Simulation summary

crystal & symmetry & system & theory & remark & E$_{surf}$ [J/m²] \\
\hline
hexagonal intermetallic Ba$_3$Al$_5$ & P6$_3$/mmc, no. 194 & (0001) surface & r2SCAN & - & 0.49 \\
Fe4Al3Si & I4/mmm & (101) surface & r2SCAN & - & 1.60 \\
orthorhombic intermetallic Ta$_3$Ru$_3$Pt$_2$ & Pmmm, no. 47 & (111) surface & r2SCAN & - & 2.64 \\
hexagonal strontium indium arsenide SrIn$_2$As$_2$ & P6$_3$/mmc, no. 194 & (20-21) surface & r2SCAN & - & 0.72 \\
As2TeSe6 & C2/m & (101) surface & r²SCAN+D4 & - & 0.20 \\
orthorhombic nickel sulfate & Cmcm, no. 63 & (221) surface & r²SCAN+U+rVV10 & - & 1.05 \\
NbIr3 & Pm-3m & (211) surface & r2SCAN & - & 3.30 \\
perovskite GdVO$_3$ & - & (001) surface & r2SCAN & - & 1.58 \\
Hf5NiSn3 & P63/mcm & (11-22) surface, no spin & PBEsol & - & 1.69 \\
Gd3GaN & Pm-3m & (210) surface & r2SCAN & - & 1.30 \\
hexagonal sodium strontium arsenide NaSrAs & P-62m, no. 189 & (10-11) surface & r2SCAN & may be polar & 0.68 \\
orthorhombic lanthanum nickel antimonide La$_2$Ni$_9$Sb & Cmmm, no. 65 & (010) surface & r2SCAN & - & 1.48 \\
Ta5Nb2 & I4/mmm & (105) surface & r2SCAN & - & 2.60 \\
tetragonal Tb₅PbTe₄(001) slab & I4/m & - & r²SCAN+rVV10 & - & 0.63 \\
triclinic mercury zinc tin sulfide Hg$_7$Zn$_8$SnS$_{16}$ & P1, no. 1 & (2-15) surface & r2SCAN & - & 0.27 \\
HfZr3O & R3 & (2-1-16) surface & r²SCAN+rVV10 & - & 2.13 \\
cubic cobalt vanadium germanide Co$_2$VGe & Fm-3m, no. 225 & (110) surface & r2SCAN & - & 2.11 \\
orthorhombic intermetallic W$_3$Cr$_5$ & Amm2, no. 38 & (011) surface & r2SCAN & - & 2.88 \\
monoclinic tantalum silver germanide Ta$_{18}$AgGe$_{11}$ & C2, no. 5 & (001) surface & r2SCAN & - & 1.86 \\
Cs6SI4 & R-3c & (11-20) surface & r²SCAN+rVV10 & - & 0.15 \\
monoclinic BeGeAsP & Cc, no. 9 & (021) surface & r2SCAN & may be polar & 1.14 \\
monoclinic Cu$_{16}$NiFe$_7$Sn$_8$Se$_{32}$ & Cm, no. 8 & (001) surface & r2SCAN & may be polar & 0.63 \\
rhombohedral titanium vanadium carbide Ti$_2$V$_2$C$_3$ & R-3m, no. 166 & (0001) surface & r²SCAN+rVV10 & - & 2.87 \\
HfSe2S & P21/m & (10-2) surface & r²SCAN+rVV10 & - & 0.29 \\
orthorhombic K$_2$(NO$_2$)(NO$_3$) & Ima2, no. 46 & (110) surface & r2SCAN & perhaps lowered by a distortion & 0.26 \\
hexagonal hafnium titanium antimonide Hf$_3$Ti$_2$Sb$_3$ & P6$_3$/mcm, no. 193 & (11-20) surface & r2SCAN & - & 1.29 \\
BiGa7Nb8O32 & Cm & (101) surface & r2SCAN & - & 0.80 \\
hexagonal thorium nickel phosphide Th$_2$NiP$_2$ & P6$_3$/mmc, no. 194 & (10-10) surface, no spin & r2SCAN & - & 1.55 \\
orthorhombic intermetallic Ni$_5$InAl$_2$ & Cmmm, no. 65 & (110) surface, no spin & r2SCAN & - & 1.64 \\
W2MnB2 & P4/mbm & (110) surface & r2SCAN & - & 3.57 \\
monoclinic Sb$_2$AsSe$_2$ & C2/m, no. 12 & (20-1) surface & r²SCAN+rVV10 & - & 0.27 \\
chalcopyrite AgGaS2 & I-42d & (102) surface & r²SCAN+rVV10 & - & 0.64 \\